According to DFT-PBEsol, Li₂MoNa₂O₄ (C2/m, No. 12) has a unit-cell edge length a of 10.71 Å, a cell length b of 3.191 Å, a c-axis length of 7.608 Å, a mass per unit volume of 3.554 g/cm³, a mean nearest-neighbour distance of 2.030 Å and a conventional unit-cell parameter β of 127.8 degrees.

At the DFT (r2SCAN) level, Mo₄Pt₄Ru₄TaW₃ (Immm, No. 71) (-3% biaxial strain in the (001) plane) shows a unit-cell edge length a of 7.589 Å, a cell length b of 7.594 Å, a c-axis length of 8.047 Å, a mass per unit volume of 16.48 g/cm³, a mean nearest-neighbour distance of 2.669 Å and a shortest bond length from W to its first coordination sphere of 2.648 Å.

At the hybrid DFT (HSE06) level, Cs₆OSe₂ (P-3m1, No. 164) (at 1 GPa) shows a unit-cell edge length a of 7.935 Å, a c-axis length of 6.123 Å, a mass per unit volume of 4.832 g/cm³, a mean nearest-neighbour distance of 2.995 Å, a shortest bond length from Cs to its first coordination sphere of 2.810 Å and a distance from Cs to its farthest first-shell neighbor of 2.810 Å.

At the DFT (r2SCAN) level, Ga₂LaPt (Cmmm, No. 65) shows a unit-cell edge length a of 4.300 Å, a cell length b of 18.35 Å, a c-axis length of 4.317 Å, a mass per unit volume of 9.229 g/cm³, a mean nearest-neighbour distance of 2.709 Å and a shortest bond length from Pt to its first coordination sphere of 2.489 Å.